Q: What does DFT (PBEsol) give for cubic Zr4CN3 in Pm-3m ((001) biaxial strain, ε∥ = +2.4%, ε⊥ = 0)?
A: The computed energy gap is 0.0 eV.

Q: What does PBE+D3(BJ) give for trigonal selenium (under biaxial strain of +0.8% in the (0001) plane)?
A: The computed energy gap is 0.5 eV.
Experiment gives unstrained Se (hexagonal, P3121) a band gap of 1.77 eV.

Q: What does LDA (VWN) give for LiCuO2 in P3m1?
A: The computed energy gap is 0.0 eV.

Task: estimate the DFT-LDA result for AuInO2 in P4mm (on the lattice of AuGaO2).
Answer: computed energy gap 0.0 eV